{"formula": "Si(111), with one Br on each top Si atom", "case": "etch step (*Si)3SiBr + Cl(g) → Si-Cl-Si, with the radical bridging the two atoms whose bond has parted (Cl• breaking the Si-Si back bond), 1.15 nm² cell", "xc": "RPBE//r2SCAN+rVV10", "remark": "not checked against measurements; the gas has taken charge in one state, which semilocal DFT tends to put too low; without the halogen atom's spin-orbit coupling", "adsorption energy before reaction (negative if bound) [eV]": -0.35}
{"formula": "gas-phase dissociation Cu(acac)(PMe3)⁺ → Cu(PMe3)⁺ + acac", "case": "acac: acetylacetonato", "xc": "ωB97M-V//ωB97X-D3(BJ)", "remark": "not checked against measurements; the double hybrid and the other functionals disagree", "dissociation energy D_0 [eV]": 2.76}
{"formula": "hydroxylated monoclinic HfO2(001), with 7.6 bridging OH per nm²", "case": "band of the O-H stretch of weakly hydrogen-bonded OH bonded to two Hf (the lower in wavenumber of 2 such; one mode per cell) at the reacting site after the step O-H* + (O)2HfCl2* → (O)3HfCl* + HCl (earlier: HfCl4 binds at O-H and loses Cl as HCl, then the grafted group loses Cl as HCl to another O-H; one surface proton had also moved), 1.1 nm² cell", "xc": "rev-vdW-DF2", "remark": "not checked against measurements; the product may have lower forms", "out-of-plane IR intensity per cell [km/mol]": 7.8}
{"formula": "the reaction Si2Cl6* → SiCl2SiCl3* + Cl* on Ni-terminated δ-Ni2Si(100) (axes b < a < c) precovered with 22.9 Ni per nm²", "case": "1.05 nm² cell", "xc": "harmonic transition-state theory on rev-vdW-DF2", "remark": "this method missed its lab check on clean surfaces' barriers; the saddle is mainly another motion than the bond's breaking; may be too fast, as any rise to the separated fragments isn't counted", "lg(k_fwd/s⁻¹) at 200 °C": 12.0, "lg(k_fwd/s⁻¹) at 300 °C": 12.0, "lg(k_fwd/s⁻¹) at 400 °C": 12.1, "log10 of the reactive sticking coefficient at 300 °C": 0.0}
{"formula": "isolated Ag adatom on an unsupported 1T-HfS₂ monolayer", "xc": "dielectric-dependent range-separated hybrid r2SCAN", "remark": "a shallow level, mostly set by the cell's size; depends on the cell's size; such values missed their lab check", "E(+1/0) - E_VBM [eV]": 2.38, "E_CBM - E(+1/0) [eV]": 0.68, "vacuum-aligned ε(+1/0) [eV]": -5.12}
{"formula": "rutile SnO2", "sg": "P42/mnm", "case": "S on O's site, in its lowest form at each charge", "xc": "DFT-r2SCAN", "remark": "not checked against measurements", "relaxation volume of the defect with charge 0 [Å^3]": 13.1, "strain derivative of the formation energy in charge state 0 under tensile biaxial strain in the (001) plane [meV/%]": -204, "rate of change of the formation energy with uniaxial-stress tensile strain along [100], q = 0, lowest value over orientations [meV/%]": -66, "strain sensitivity of the defect formation energy under [100] uniaxial tensile stress, signed maximum over orientations (q = 0) [meV/%]": -16}
{"formula": "cubic barium stannate", "sg": "Pm3̄m, #221", "case": "cubic perovskite, uniaxial tensile stress along [100], all other stress components zero", "xc": "DFT-r2SCAN", "volume change at 1% tensile strain [%]": 0.5, "volume change at 2.5% tensile strain [%]": 1.3, "volume change at 5% tensile strain [%]": 2.8}
{"formula": "the reaction Ir(CH2CHCH2)(CO)3* → Ir(CH2CCH2)(CO)3* + H* on Ir(211) precovered with 5.5 H per nm²", "case": "1.82 nm² cell", "xc": "optB88-vdW//rev-vdW-DF2", "remark": "the same calculation in rev-vdW-DF2 missed its lab check on clean surfaces' barriers; an adsorbed state may be short-lived; it may split as it lands", "activation energy (E_a) relative to the adsorbed reactant state [eV]": 0.34}
{"formula": "bare Co(0001)", "case": "O atom (bonded to Mo, and to 3 Co of the surface) of intact adsorbed MoOCl4, coverage 1.19 per nm²", "xc": "PBEsol ΔSCF on r2SCAN+rVV10 geometries", "remark": "not checked against measurements; at best metastable, as a reacted form is lower", "ΔBE(O 1s) vs. O bonded to Mo in MoOCl₄(g) (adsorbate-free surface work function Φ added) [eV]": -3.09}
{"formula": "amorphous multicomponent oxide with In, Ga and Zn cations in a mole ratio of 1:4:1", "case": "O atom (bonded to 1 Ga and 2 Zn; 2.44 Å from the defect) at an O vacancy holding one H (charge -1; as H on metal; the missing O was bonded to 3 Ga and 1 Zn; nearest metals Ga at 1.5 Å, Ga at 1.8 Å, Zn at 2.2 Å, Ga at 2.4 Å and Zn at 3.4 Å)", "xc": "DFT-r2SCAN", "remark": "not checked against measurements; a learned potential made the glass; it may ionize in a larger cell; metals trap two of the electrons, and in HSE06 such forms are almost never as stable as charge +1; without the cell's charged background, about 0.2 eV higher per unit of positive charge; with the core hole its sign may differ", "initial-state O 1s core-level binding energy shift relative to the O average in the defect-free film [eV]": -1.17, "initial-state O 1s core-level shift (CLS) from the same atom's binding energy in the pristine structure [eV]": -0.33}
{"formula": "amorphous InZnO_x (In/Zn = 2/1)", "case": "O atom (of a hydroxyl; neighbours Zn at 2.01 Å (which has 5 O), Zn at 2.15 Å (5 O), In at 2.19 Å (6 O); H at 0.965 Å; 0.96 Å from the defect) at interstitial H (charge -1; as a hydroxyl; nearest metals Zn at 2.4 Å, In at 2.5 Å, Zn at 2.8 Å, Zn at 2.8 Å and Zn at 2.9 Å)", "xc": "DFT-r2SCAN", "remark": "such values missed their lab check; a learned potential made the glass; it may ionize in a larger cell; metals trap two of the electrons, and in HSE06 such forms are almost never as stable as charge +1; includes a lasting rearrangement of the glass", "¹⁷O quadrupole coupling constant (C_Q) [MHz]": -7.53, "η_Q": 0.45}
{"formula": "α-phase Ga₂O₃ (space group R-3c) with 6.25% of the Ga atoms replaced by Al (2.6×10²¹ cm⁻³)", "case": "without spin-orbit coupling, periodic arrangement of neutral dopant atoms, undoped bulk r2SCAN cell dimensions", "xc": "DFT-r2SCAN", "remark": "not checked against measurements", "E_V(doped) − E_V(undoped) with the host cores aligned [eV]": 0.016, "spectral weight retained by the valence band edge [%]": 98, "percentage contribution of aluminum to the valence band maximum (VBM) [%]": 0.1, "ΔE_CBM (doped minus undoped, host cores aligned) [eV]": 0.083, "Bloch character retained by the conduction band edge [%]": 99, "Al character of the CBM [%]": 1.4}
{"formula": "bare cubic TaN(100), distorted", "case": "surface Ta atom (bonded to 5 N, and to Cl and Zr of the adsorbate; 0.5 Å below the adsorbate-free surface's top heavy atom; one of 2 alike) beside intact adsorbed ZrCl4, coverage 0.65 per nm²", "xc": "RPBE ΔSCF on r2SCAN+rVV10 geometries", "remark": "its lab check passed, but had no case like this; the thin slab distorts; the surface is metastable, as it has a lower form; the slab is probably too thin, so it may be 0.4 eV off; its calibration, in a metal, may not carry over", "Ta 4f7/2 binding energy (referenced to the Fermi level, calibrated to one measured line) [eV]": 23.72}
{"formula": "zinc oxide", "case": "Sb dopant on a Zn site, net magnetization 0 μB (q = +3), 1 μB (q = +2), metastable geometry for q = +2", "xc": "DFT-r2SCAN", "remark": "one charge is never the lowest (negative U); this method missed its lab check", "E(+3/+2) - E_VBM [eV]": 0.78, "E_CBM - E(+3/+2) [eV]": 0.48}
{"formula": "NH₂NH adsorbed on the (111) face of rhodium already covered with 1.9 cyclopentadienyl ligands per square nanometer", "case": "periodic surface cell of 1.57 square nanometres", "xc": "optB88-vdW//rev-vdW-DF2", "remark": "the same calculation in rev-vdW-DF2 missed its lab check on clean surfaces; the clean surface's cell may differ in width", "adsorption energy relative to that on the clean surface (positive = destabilized) [eV]": 0.31}
{"formula": "Ge(100)-(2×1) saturated with coadsorbed OH and H (one of each per dimer, OH in a same-side arrangement along the row)", "case": "etch step (*Ge)2(*GeH)Ge(OH) + H2O(g) + H2O(g) → (*Ge)(*GeH)Ge(OH)2 + *GeH + H2O(g) (H2O breaking the Ge-Ge back bond, with a second H2O as the proton's relay), Ge with initial-state bonds to O at 1.80 Å and to Ge at 2.44, 2.45 and 2.52 Å, 2.45 Å bond cleaving, in a 1.28 nm² cell", "xc": "HSE06-D3(BJ)//r2SCAN+rVV10", "remark": "its k-points omit Γ, so the gap may be too wide", "lowest unoccupied energy level of the slab relative to vacuum after the reaction step and removal of any gaseous product [eV]": -3.58}